Simulation summary

* cubic Y2O3 [Ia-3], N on O's site next to Si on Y's site, charge +2, C1 symmetry, atom: the defect's Si, with 3 O and 1 N as neighbours: r2SCAN highest local vibrational mode (LVM) frequency with only this atom allowed to move 609 cm⁻¹, Einstein-oscillator wavenumber ν̃_E for one atom vibrating along its second-stiffest axis in an otherwise rigid lattice 597 cm⁻¹, Einstein wavenumber along the softest principal axis (all other atoms fixed) 565 cm⁻¹
* 4H-SiC [P63mc], F on C's site next to Sc on Si's site, 4H polytype, charge +1, Cs symmetry, atom: the defect's F, with 2 Si and 1 Sc as neighbours: r2SCAN highest local vibrational mode (LVM) frequency with only this atom allowed to move 413 cm⁻¹, Einstein-oscillator wavenumber ν̃_E for one atom vibrating along its second-stiffest axis in an otherwise rigid lattice 278 cm⁻¹, Einstein wavenumber along the softest principal axis (all other atoms fixed) 235 cm⁻¹
* wurtzite AlN [P63mc], Si on Al's site next to Ti on Al's site, charge +1, C1 symmetry, atom: the defect's Si, with 4 N as neighbours: r2SCAN highest local vibrational mode (LVM) frequency with only this atom allowed to move 573 cm⁻¹, Einstein-oscillator wavenumber ν̃_E for one atom vibrating along its second-stiffest axis in an otherwise rigid lattice 551 cm⁻¹, Einstein wavenumber along the softest principal axis (all other atoms fixed) 537 cm⁻¹
* monoclinic zirconium oxide [P2_1/c], nearest-neighbor Ta_Zr–Si_Zr pair, charge -1, C1 symmetry, atom: the defect's Si, with 3 O as neighbours: r2SCAN highest local vibrational mode (LVM) frequency with only this atom allowed to move 448 cm⁻¹, Einstein-oscillator wavenumber ν̃_E for one atom vibrating along its second-stiffest axis in an otherwise rigid lattice 405 cm⁻¹, Einstein wavenumber along the softest principal axis (all other atoms fixed) 379 cm⁻¹